Simulation summary

| compound | case | theory | remark | ¹¹⁵In quadrupole coupling C_Q (eQV_zz/h) [MHz] |
|---|---|---|---|---|
| amorphous indium zinc oxide with an atomic In:Zn ratio of 2:1 | In atom (bonded to 4 O at 2.05 to 2.12 Å), defect-free, quenched sample 8 | r2SCAN with semicore states | such values missed their lab check, which had only other elements; a learned potential made the glass | 244 |